First-principles data

compound	case	functional	remark	result
a bilayer of WSiGeN4 (N-Si-N-W-N-Ge-N from the bottom) on WSi2N4 in AbBcBbA BaAcAaB stacking	sites lettered from the bottom, anions in capitals, strained to a common lattice	r2SCAN+rVV10	not checked against measurements	calculated band gap 1.98 eV
vacancy-compensated La-doped Hf0.25Zr0.75O2 in the antipolar Pbca structure, 12.5% La on cation sites, 3.12% V_O on O sites	stress-free, one quasi-random Zr21Hf7La4O62 cell	HSE06 on r2SCAN+rVV10 geometries	not checked against measurements	calculated band gap (counting any defect levels) 5.33 eV
polar orthorhombic Hf0.5Zr0.5O2 with Sn substituting for 6.25% of the cations	clamped to the polar phase's (001) plane at +2% biaxial strain, in its own lowest orientation, one quasi-random Hf15Zr15Sn2O64 cell	HSE06 on r2SCAN+rVV10 geometries	not checked against measurements	calculated band gap (counting any defect levels) 5.47 eV
tetragonal (P42/nmc) Hf0.5Zr0.5O2 with La on 3.12% of the cation sites and F on 1.56% of the anion sites	stress-free, one quasi-random Zr16Hf15LaO63F cell	HSE06 on r2SCAN+rVV10 geometries	not checked against measurements	calculated band gap (counting any defect levels) 5.90 eV
antipolar orthorhombic (Pbca) ZrO2 with La on 12.5% of the cation sites and compensating vacancies on 3.12% of the O sites	clamped to the polar phase's (001) plane at -2% biaxial strain, in its own lowest orientation, one quasi-random Zr28La4O62 cell	HSE06 on r2SCAN+rVV10 geometries	not checked against measurements	calculated band gap (counting any defect levels) 5.09 eV
wurtzite Zn0.67Mg0.33O with Zr on 2.08% of the cation sites and compensating vacancies on 2.08% of the cation sites	stress-free, one quasi-random Zn30Mg16ZrO48 cell, lowest unconstrained path found for polarization reversal in 48 formula units	HSE06 on r2SCAN+rVV10 geometries	-	calculated band gap (at the transition state) 3.49 eV
perovskite BaTiO3 with 2 Na for Ba and 2 Nb for Ti in 8 formula units	one quasi-random cell, stress-free, space group Cm	HSE06 on r2SCAN+rVV10 geometries	not checked against measurements	calculated band gap 3.52 eV
wurtzite AlN with Zn on 8.33% of the cation sites and Hf on 8.33% of the cation sites	(0001) film at -1% biaxial strain, one quasi-random Al40Zn4Hf4N48 cell, lowest unconstrained path found for polarization reversal in 48 formula units	HSE06 on r2SCAN+rVV10 geometries	-	calculated band gap (at the transition state) 3.72 eV
zinc blende AlN co-doped with 6.25% Mg and 2.08% W on the cation sites	stress-free, one quasi-random Al44Mg3WN48 cell	HSE06 on r2SCAN+rVV10 geometries	this method missed its lab check	calculated band gap (counting any defect levels) 3.19 eV
polar orthorhombic Hf0.5Zr0.5O2 (space group Pca2_1) with 6.25% of the cations replaced by Al and 6.25% by Ta	(001) film at 0% biaxial strain, one quasi-random Hf14Zr14Al2Ta2O64 cell, lowest unconstrained path found for polarization reversal in 32 formula units	HSE06 on r2SCAN+rVV10 geometries	-	calculated band gap (at the transition state) 5.57 eV
vacancy-compensated Gd-doped HfO2 in the antipolar Pbca structure, 6.25% Gd on cation sites, 1.56% V_O on O sites	clamped to the polar phase's (001) plane at +3% biaxial strain, in its own lowest orientation, one quasi-random Hf30Gd2O63 cell	HSE06 on r2SCAN+rVV10 geometries	not checked against measurements; 4f levels left out	calculated band gap (counting any defect levels) 5.49 eV
Zn-Si co-doped wurtzite GaN with 16.7% Zn and 16.7% Si on the cation sites	(0001) film at 0% biaxial strain, one quasi-random Ga32Zn8Si8N48 cell, uniform polarization reversal through the layered hexagonal structure	HSE06 on r2SCAN+rVV10 geometries	-	calculated band gap (at the transition state) 2.76 eV
zinc blende AlN co-doped with 4.17% Li and 8.33% Hf on the cation sites	stress-free, one quasi-random Al42Hf4Li2N48 cell	DFT (LDA)	the same calculation in HSE06 missed its lab check	calculated band gap (counting any defect levels) 1.49 eV
BaTiO3 in the perovskite structure with 2 Sr and 2 Hf substituting for Ba and Ti, respectively, per 8 f.u.	one quasi-random cell, stress-free, space group Cm	HSE06 on r2SCAN+rVV10 geometries	not checked against measurements	calculated band gap 3.97 eV
P21/c monoclinic phase of ZrO2 with Na dopants at 6.25% of cation sites and charge-neutralizing O vacancies at 4.69% of sites	stress-free, one quasi-random Zr30Na2O61 cell	DFT-PBEsol	not checked against measurements	calculated band gap (counting any defect levels) 3.58 eV
wurtzite GaN with Sr on 4.17% of the cation sites and Sn on 4.17% of the cation sites	stress-free, one quasi-random Ga44Sr2Sn2N48 cell, lowest unconstrained path found for polarization reversal in 48 formula units	HSE06 on r2SCAN+rVV10 geometries	-	calculated band gap (at the transition state) 2.41 eV
Hf0.5Zr0.5O2:Mg,Ta (6.25 and 12.5 cat%, respectively) in the monoclinic P21/c phase	stress-free, one quasi-random Hf13Zr13Ta4Mg2O64 cell	HSE06 on r2SCAN+rVV10 geometries	not checked against measurements	calculated band gap (counting any defect levels) 5.11 eV
tetragonal (P42/nmc) ZrO2 with C on 1.56% of the anion sites and compensating vacancies on 1.56% of the O sites	stress-free, Zr32CO62 cell	HSE06 on r2SCAN+rVV10 geometries	not checked against measurements	calculated band gap (counting any defect levels) 3.85 eV
HfO2 (orthorhombic, Pca21, polar) with 6.25% of the anions replaced by S	stress-free, Hf32O60S4 cell	HSE06 on r2SCAN+rVV10 geometries	not checked against measurements	calculated band gap (counting any defect levels) 4.03 eV
polar Pca2₁ HfO2 containing Lu on 6.25% of cation sites together with compensating O-site vacancies on 1.56% of O sites	(001) film at 0% biaxial strain, one quasi-random Hf30Lu2O63 cell, uniform polarization reversal through the tetragonal structure	HSE06 on r2SCAN+rVV10 geometries	-	calculated band gap (at the transition state) 5.50 eV
monoclinic (P21/c) ZrO2 with La on 3.12% of the cation sites, Sc on 3.12% of the cation sites and compensating vacancies on 1.56% of the O sites	stress-free, one quasi-random Zr30LaScO63 cell	DFT-HSE06	not checked against measurements	calculated band gap (counting any defect levels) 5.04 eV
monoclinic (P21/c) HfO2 with Ba on 6.25% of the cation sites and Ta on 12.5% of the cation sites	stress-free, one quasi-random Hf26Ta4Ba2O64 cell	HSE06 on r2SCAN+rVV10 geometries	not checked against measurements	calculated band gap (counting any defect levels) 4.94 eV
bilayer of GaSe-type Ga2SeTe (Se-Ga-Ga-Te from the bottom) on SnSe2 in AbC AbbA stacking	sites lettered from the bottom, anions in capitals, strained to a common lattice	rev-vdW-DF2 with spin-orbit coupling	not checked against measurements; rough, as the gap is nearly or fully closed; a negative gap means that bands overlap	calculated band gap -0.06 eV
HfO2:Ca,Nb (3.12 and 6.25 cat%, respectively) in the monoclinic P21/c phase	stress-free, one quasi-random Hf29Nb2CaO64 cell	DFT-PBEsol	not checked against measurements	calculated band gap (counting any defect levels) 3.02 eV
HfSSe-on-HfSe2 bilayer, AbC BcA stacked, with the HfSSe layer ordered Se-Hf-S upward	sites lettered from the bottom, anions in capitals, strained to a common lattice	HSE06 on r2SCAN+rVV10 geometries	not checked against measurements	calculated band gap 1.09 eV
SWSe/SeWS bilayer of Janus WSSe in the AbA BcB configuration	at -2% biaxial strain, sites lettered from the bottom, anions in capitals	HSE06 on r2SCAN+rVV10 geometries	not checked against measurements	calculated band gap 2.05 eV
orthorhombic antipolar ZrO2 (space group No. 61, Pbca) containing tin on 6.25% of its cation sites	clamped to the polar phase's (111) plane at +2% biaxial strain, in its own lowest orientation, one quasi-random Zr30Sn2O64 cell	HSE06 on r2SCAN+rVV10 geometries	not checked against measurements	calculated band gap (counting any defect levels) 5.07 eV
antipolar orthorhombic (Pbca) ZrO2 with Nd on 6.25% of the cation sites and compensating vacancies on 1.56% of the O sites	clamped to the polar phase's (111) plane at -2% biaxial strain, in its own lowest orientation, one quasi-random Zr30Nd2O63 cell	DFT-PBEsol	not checked against measurements; 4f levels left out	calculated band gap (counting any defect levels) 3.31 eV
bilayer of H-WSTe (S-W-Te from the bottom) in AbA BaB stacking	sites lettered from the bottom, anions in capitals	HSE06 on r2SCAN+rVV10 geometries	not checked against measurements	calculated band gap 0.30 eV
Ca-Hf co-doped wurtzite GaN with 16.7% Ca and 16.7% Hf on the cation sites	(0001) film at +2% biaxial strain, one quasi-random Ga32Ca8Hf8N48 cell, uniform polarization reversal through the layered hexagonal structure	HSE06 on r2SCAN+rVV10 geometries	-	calculated band gap (at the transition state) 2.47 eV
bilayer of WSiGeN4 (N-Si-N-W-N-Ge-N from the bottom) on WSiGeN4 (N-Ge-N-W-N-Si-N from the bottom) in AbBcBbA BaAcAaB stacking	sites lettered from the bottom, anions in capitals	rev-vdW-DF2	not checked against measurements	calculated band gap 1.63 eV
K-doped perovskite BaTiO3 with 1 V_O (2 K_Ba per 8 f.u.)	lowest arrangement found, stress-free, space group Cm	HSE06 on r2SCAN+rVV10 geometries	not checked against measurements	calculated band gap 3.74 eV